First-principles data

We ran r²SCAN+rVV10 on the band of the antisymmetric Si-C stretch of CH3 bonded to Si (2 modes per cell) at the reacting site after the step C-H* + SiMe3(NMe2) → C-SiMe3* + HNMe2 on diamond(111), with one H on each top C atom (0.9 nm² cell) (remark: not checked against measurements; the product may have lower forms) and found that its infrared intensity (per cell, field normal to the surface) is 0.0 km/mol.
When the band of the torsion of OH bonded to Hf (one mode per cell) at the reacting site before the step Hf-O-H* + Ti(OMe)4 → Hf-O-Ti(OMe)3* + MeOH (earlier: HfCl4 binds at O-H and loses Cl as HCl, then H2O replaces the grafted group's Cl with OH, releasing HCl (three times)) on α-cristobalite SiO2(101) with 4.9 single silanols per nm² (1.6 nm² cell) is calculated with GGA-PBEsol (remark: not checked against measurements; less sure, as it couples to atoms that were held), the infrared intensity (per cell, field normal to the surface) is 12 km/mol.
When the band of the Hf-Cl stretch of Cl bonded to Hf (the lower in wavenumber of 2 such; one mode per cell) at the reacting site before the step O-H* + O-HfCl3* → (O)2HfCl2* + HCl (earlier: HfCl4 binds at O-H and loses Cl as HCl) on amorphous InGaZnO$_4$ surface model (OH coverage = 6.9 nm⁻²) (A$_{cell}$ = 1.2 nm²) is calculated with GGA-PBEsol (remark: not checked against measurements; one small patch, and a learned potential made the glass; less sure, as it couples to atoms that were held; rough, from few k-points), the infrared intensity (per cell, summed over both in-plane directions) is 150 km/mol.
When the band of the antisymmetric Si-C stretch of CH3 bonded to Si (mixed with the rock of CH3 bonded to Si; 2 modes per cell) at the reacting site after the step SiMe3(NMe2) → SiMe3* + NMe2* on clean ($\bar{1}$11) surface of ZrO$_2$ in the monoclinic phase (A$_{cell}$ = 1.3 nm²) is calculated with r²SCAN+rVV10 (remark: not checked against measurements; the product may have lower forms), the infrared intensity (per cell, field normal to the surface) is 0.1 km/mol.
When the band of the antisymmetric C-H stretch of CH3 bonded to N (the higher in wavenumber of 2 such; 2 modes per cell) at the reacting site before the step N-Hf(NH2)(NMe2)2* + NH3 → N-Hf(NH2)2(NMe2)* + HNMe2 (earlier: Hf(NMe2)4 binds at N-H and loses NMe2 as HNMe2, then NH3 replaces the grafted group's NMe2 with NH2, releasing HNMe2) on β-Si$_3$N$_4$(0001) with surface densities of 6.0 nm⁻² for NH$_2$ and 6.0 nm⁻² for NH (A$_{cell}$ = 1.5 nm²) is calculated with GGA-PBEsol (remark: not checked against measurements; rough, from few k-points), the infrared intensity (per cell, summed over both in-plane directions) is 33 km/mol.
We ran rev-vdW-DF2 on the band of the C-H stretch of CH3 bonded to N (the higher in wavenumber of 2 such; 2 modes per cell) at the reacting site before the step NMe2* + H* → HNMe2 (earlier: HNMe2 dissociates at a bond to H) on bare Mo(110) surface (A$_{cell}$ = 1.1 nm²) (remark: not checked against measurements) and found that its infrared intensity (per cell, field normal to the surface) is 61 km/mol.
When the band of the symmetric C-H stretch of CH3 bonded to N (2 modes per cell) at the reacting site after the step SiMe3(NMe2) → SiMe3* + NMe2* on bare Cu(100) surface (A$_{cell}$ = 1.0 nm²) is calculated with GGA-PBEsol (remark: not checked against measurements; the product may have lower forms), the infrared intensity (per cell, field normal to the surface) is 0.5 km/mol.
When the band of the antisymmetric Hf-O stretch of O bonded to three Hf (mixed with the skeletal bend at Hf bonded to Cl and four O; Hf-O stretch of O bonded to two Hf; the 2nd highest in wavenumber of 3 such; one mode per cell) at the reacting site after the step O-H* + (O)2HfCl2* → (O)3HfCl* + HCl (earlier: HfCl4 binds at O-H and loses Cl as HCl, then the grafted group loses Cl as HCl to another O-H; one surface proton had also moved) on hydroxylated m-HfO$_2$(001) (7.6 μ-OH per nm²) (A$_{cell}$ = 1.1 nm²) is calculated with r²SCAN+rVV10 (remark: not checked against measurements; the product may have lower forms; less sure, as it couples to atoms that were held), the infrared intensity (per cell, field normal to the surface) is 1.0 km/mol.